r2SCAN+rVV10 gives a top Zr atom (originally bonded to 6 F) carrying 2 I (the surface has 2 F fewer) on ZrF4 (amorphous) (1.39 nm² cell) (remark: one site of one small amorphous model) a Bader partial charge on the zirconium atom of 2.62 e, a summed ligand Bader charge of -0.94 e, a distance the Zr atom is displaced outwards of -0.10 Å, a shortest Zr–surface bond length of 2.02 Å and a number of unbroken bonds between the Zr atom and the surface of 5.